| crystal | space group | system | functional | result |
|---|---|---|---|---|
| Cu3CTe | Pmmm | on the lattice of Cu3CSe | GGA-PBE | average nearest-neighbor distance ⟨d$_{NN}$⟩ 2.095 Å; mean bond length between the Te site and its 6 nearest neighbours 2.716 Å |
| rhombohedral Ga$_4$PAs$_2$Sb | R3m, rhombohedral | +3% biaxial strain in the (0001) plane, other dimensions held | GGA-PBEsol | average nearest-neighbor distance ⟨d$_{NN}$⟩ 2.473 Å; d$_{min}$(P–first shell) 2.366 Å; largest P–ligand distance in the first coordination shell 2.502 Å |